Computed values

r²SCAN+rVV10 predicts that C4H8Cl3GaO [P2_1/m, #11] has a mean electron mass of 1.30 m_e. r2SCAN meta-GGA predicts that Ru3Pt5 [P4/mmm, #123] has a states at the Fermi level per eV per atom of its element (Ru 4d) of 1.65 and a states at the Fermi level per eV per atom of its element (Pt 5d) of 0.84. r2SCAN meta-GGA gives Y4Mg5Ag [C2/m, #12] an elastic constant (C11) of 68.9 GPa, an elastic constant (C12) of 39.0 GPa, an elastic constant (C13) of 30.5 GPa, an elastic constant (C22) of 91.3 GPa, an elastic constant (C23) of 14.0 GPa and an elastic constant (C33) of 90.6 GPa. r²SCAN+U predicts that A-site-ordered perovskite HoCu3Fe4O12 [Im-3, #204] has an electron density of states mass of 28 m_e, an effective density of conduction states at 300 K of 3.8e+21 per cm³, a distance to the next conduction band of its spin of 0.00 eV, a hole mass of 2.3 m_e, a hole density of states mass of 4.5 m_e and an effective density of valence states at 300 K of 2.4e+20 per cm³. r²SCAN shifted to the HSE06 gap predicts that K2Nd(NO3)5·2H2O [Fdd2, #43] has a refractive index at long wavelengths of 1.59, an electronic permittivity of 2.53, a refractive index at 589 nm of 1.61, a birefringence at long wavelengths of 0.087, a birefringence at 589 nm of 0.093 and a Abbe number of 42. r2SCAN meta-GGA gives Sc4Fe3Ga16 [P4/mmm, #123] a net moment of 0.00 μB/atom. r2SCAN meta-GGA gives Co2PdSe4 [C2/m] a nearest neighbours (Co–Se) of 2.35 Å and a nearest neighbours (Pd–Se) of 2.59 Å. r2SCAN meta-GGA predicts that TiRuTe [F-43m, #216] has an elastic constant (C11) of 241 GPa, an elastic constant (C12) of 117 GPa and an elastic constant (C44) of 58.0 GPa. r²SCAN+U predicts that Na2Co(NO3)4 [P2_1/c, #14] has a volume of 12.7 Å³/atom. r2SCAN meta-GGA predicts that BaAg(SO4)2 [P-1] has an electron density of states mass of 10 m_e, an effective density of conduction states at 300 K of 8.3e+20 per cm³, a distance to the next conduction band of its spin of 4.66 eV, a hole mass of 7.1 m_e, a hole density of states mass of 7.5 m_e and an effective density of valence states at 300 K of 5.2e+20 per cm³. r2SCAN meta-GGA gives Y4GaSbN [Cmcm, #63] a plasma frequency of 1.91 eV, a rms Fermi velocity of 2.43 ×10⁵ m/s, a resistivity times mean free path of 35.3 ×10⁻¹⁶ Ω m², a lowest plasma frequency of 1.73 eV, a highest plasma frequency of 2.05 eV and a resistivity times mean free path along best axis of 30.1 ×10⁻¹⁶ Ω m². HSE06 hybrid DFT predicts that C8H4ClN2OTl [P2_1/c, #14] has a calculated least direct gap of 3.58 eV, a calculated band gap with spin-orbit coupling of 3.53 eV and a calculated least direct gap with spin-orbit coupling of 3.56 eV.